First-principles data

compound & case & functional & remark & result \\
\hline
monolayer SnS2 on a polar monolayer of α-In2Se3-type In2Te3 & 2×2 on √3×√3 cells, rotated by 30°, the polar layer strained to fit, the polar layer's dipole away from SnS2, which lies on its sixfold side & r2SCAN+rVV10 & not checked against measurements & valence band maximum relative to the vacuum above (at 0.40 of the way from Γ to K in the supercell's folded zone) -5.618 eV; proportion of the valence-band-edge state localised in layer 1 from the bottom 100 %; proportion of the valence-band-edge state localised in layer 2 from the bottom 0.00 %; E$_{CBM}$ − E$_{vac}$ (top-side vacuum, Γ of the supercell BZ) -5.212 eV; layer-resolved CBM weight (layer 1, numbered bottom to top) 1 %; layer-resolved CBM weight (layer 2, numbered bottom to top) 99 % \\
one-layer AgInP$_2$Se$_6$ sheet adopting the CuInP$_2$S$_6$ structure & P down, relaxed from a polar starting geometry & HSE06 on r2SCAN+rVV10 geometries & not checked against measurements; it has no polar well & VB edge position at K relative to E$_{vac}$ on the upper side -5.971 eV; conduction band edge at Γ with respect to the vacuum level above the slab -4.118 eV \\
an NbOI2-type monolayer of NbOCl2 & at -1% biaxial strain, relaxed from a polar start & HSE06 on r2SCAN+rVV10 geometries & not checked against measurements & VB edge position at S relative to E$_{vac}$ on the upper side -6.787 eV; conduction band minimum at Y relative to the top vacuum level -4.998 eV \\
Se-In-In-Te-Te-In-In-Se (bottom to top) In$_2$SeTe bilayer of GaSe-type layers in AbbA CbbC stacking & anion positions in capital letters, lowest atomic plane first & DFT (LDA) & not checked against measurements & valence-band maximum (VBM) vs. vacuum above the slab -5.563 eV; energy of the conduction band bottom with the top-side vacuum level set to zero -4.785 eV \\
4L GaSe (AbbA BccB CbbC AccA stacking) & anion positions in capital letters, lowest atomic plane first & HSE06 on r2SCAN+rVV10 geometries & not checked against measurements & top of the valence band at 0.08 of the distance from Γ to M referred to the vacuum level above -5.724 eV; proportion of the valence-band-edge state localised in layer 1 from the bottom 14 %; proportion of the valence-band-edge state localised in layer 2 from the bottom 36 %; proportion of the valence-band-edge state localised in layer 3 from the bottom 36 %; proportion of the valence-band-edge state localised in layer 4 from the bottom 14 %; conduction band edge at Γ with respect to the vacuum level above the slab -3.595 eV \\
HfSSe/HfS$_2$ heterobilayer (top/bottom) in AbC/BaC stacking, upper layer Se-Hf-S bottom to top & stacking written from the bottom layer up, anion sites capitalized, lattice mismatch fully accommodated by strain & DFT (LDA) & not checked against measurements & valence-band maximum (VBM) vs. vacuum above the slab -5.737 eV; energy of the conduction band bottom with the top-side vacuum level set to zero -5.475 eV \\
a bilayer of H-WSTe (Te-W-S from the bottom) on H-WSTe (S-W-Te from the bottom) in AbA BcB stacking & sites lettered from the bottom, anions in capitals & rev-vdW-DF2 with spin-orbit coupling & not checked against measurements & E$_{VBM}$(Γ) − E$_{vac}$ (top side) -5.888 eV; proportion of the valence-band-edge state localised in layer 1 from the bottom 44 %; proportion of the valence-band-edge state localised in layer 2 from the bottom 56 %; CBM at 0.59 of Γ→K vs. vacuum (top surface) -4.908 eV; layer-resolved CBM weight (layer 1, numbered bottom to top) 59 %; layer-resolved CBM weight (layer 2, numbered bottom to top) 41 % \\
one-layer CuBiP$_2$S$_6$ sheet adopting the CuInP$_2$S$_6$ structure & P↑, relaxed from a polar initial configuration & DFT (r2SCAN) & not checked against measurements; another form is lower than the polar one & valence-band maximum (VBM) vs. vacuum above the slab -6.068 eV; energy of the conduction band bottom with the top-side vacuum level set to zero -3.720 eV \\
bilayer of GaSe-type Ga2SeTe (Se-Ga-Ga-Te from the bottom) on ZrSe2 in AbC BccB stacking & stacking written from the bottom layer up, anion sites capitalized, lattice mismatch fully accommodated by strain & DFT (LDA) & not checked against measurements; rough, as the gap is nearly or fully closed & valence-band maximum (VBM) vs. vacuum above the slab -4.880 eV; energy of the conduction band bottom with the top-side vacuum level set to zero -4.869 eV \\
AbC BcA-stacked parallel CaI$_2$ bilayer & anion positions in capital letters, lowest atomic plane first & optB86b-vdW & not checked against measurements & valence-band maximum (VBM) vs. vacuum above the slab -6.734 eV; energy of the conduction band bottom with the top-side vacuum level set to zero -3.073 eV \\
SnSSe/ZrS$_2$ heterobilayer (top/bottom) in AbC/AcB stacking, upper layer S-Sn-Se bottom to top & stacking written from the bottom layer up, anion sites capitalized, lattice mismatch fully accommodated by strain & rev-vdW-DF2 with spin-orbit coupling & not checked against measurements & E$_{VBM}$(Γ) − E$_{vac}$ (top side) -5.869 eV; proportion of the valence-band-edge state localised in layer 1 from the bottom 0.00 %; proportion of the valence-band-edge state localised in layer 2 from the bottom 100 %; M-valley conduction band edge E$_c$ relative to the vacuum level on the upper side -5.249 eV; layer-resolved CBM weight (layer 1, numbered bottom to top) 3 %; layer-resolved CBM weight (layer 2, numbered bottom to top) 97 % \\
SnSSe/ZrSe$_2$ heterobilayer (top/bottom) in AbC/BaC stacking, upper layer Se-Sn-S bottom to top & stacking written from the bottom layer up, anion sites capitalized, lattice mismatch fully accommodated by strain & DFT (LDA) & not checked against measurements; rough, as the gap is nearly or fully closed & valence-band maximum (VBM) vs. vacuum above the slab -5.994 eV; energy of the conduction band bottom with the top-side vacuum level set to zero -5.859 eV \\
parallel-aligned CdI$_2$ homobilayer with AbC/AbC registry & anion positions in capital letters, lowest atomic plane first & r2SCAN+rVV10 & not checked against measurements & top of the valence band at 0.18 of the distance from Γ to M referred to the vacuum level above -6.589 eV; proportion of the valence-band-edge state localised in layer 1 from the bottom 50 %; proportion of the valence-band-edge state localised in layer 2 from the bottom 50 %; M-valley conduction band edge E$_c$ relative to the vacuum level on the upper side -3.788 eV; layer-resolved CBM weight (layer 1, numbered bottom to top) 50 %; layer-resolved CBM weight (layer 2, numbered bottom to top) 50 % \\
a parallel bilayer of CdCl2 on SnSe2 in AbC BcA stacking & sites lettered from the bottom, anions in capitals, strained to a common lattice & rev-vdW-DF2 & not checked against measurements & valence-band maximum (VBM) vs. vacuum above the slab -6.099 eV; energy of the conduction band bottom with the top-side vacuum level set to zero -5.423 eV \\
a bilayer of WSiGeN4 (N-Si-N-W-N-Ge-N from the bottom) on WSiGeN4 (N-Ge-N-W-N-Si-N from the bottom) in AbBcBbA BcCaCcB stacking & sites lettered from the bottom, anions in capitals & DFT (LDA) & not checked against measurements & valence-band maximum (VBM) vs. vacuum above the slab -5.502 eV; energy of the conduction band bottom with the top-side vacuum level set to zero -4.032 eV \\
SnS$_2$-supported SnSSe layer (S-Sn-Se bottom to top) in AbC AbC registry & stacking written from the bottom layer up, anion sites capitalized, lattice mismatch fully accommodated by strain & optB86b-vdW & not checked against measurements & valence-band maximum (VBM) vs. vacuum above the slab -5.994 eV; energy of the conduction band bottom with the top-side vacuum level set to zero -5.214 eV \\